Computed values

O vacancy near the interface of amorphous HfO2 on one-layer WS2, at a depth of 5.1 Å in amorphous HfO2 from interface 2, 3-fold coordinated by Hf; HISS (remark: one site in one model; shallow levels aren't counted; the defect moves or rebonds away from this site; a lower structure may be missing); stable charge state across the band gap of monolayer WS2 2 e